First-principles data

The reaction MoO2Cl2 → MoO2Cl* + Cl* at a full inhibitor layer of 2,2,6,6-tetramethyl-3,5-heptanedione (enol) (bound by Hthd → C11H19O2* + ½ H2; 1.7 per nm²) on clean TiN(100) (cell footprint 1.78 nm²) was studied in r2SCAN+rVV10 (remark: its electronic state is in doubt), where its Mo–Cl distance between the reacting atoms in the transition state equals 2.76 Å, its Mo–Ti distance between the reacting atoms in the transition state equals 2.63 Å and its Cl–Ti distance between the reacting atoms in the transition state equals 2.58 Å.